1. orthorhombic CuZn<sub>4</sub>O<sub>5</sub> (Imm2, no. 44): MACE-MPA-0 (machine-learned potential) formation energy per atom -1.34 eV per atom